Calculations on Rh<sub>4</sub>Y<sub>3</sub>CeP<sub>4</sub> [C2, monoclinic] with r2SCAN meta-GGA yield a shortest Rh nearest-neighbour distance of 2.315 Å and a longest center-to-vertex distance in the Rh coordination polyhedron of 2.358 Å.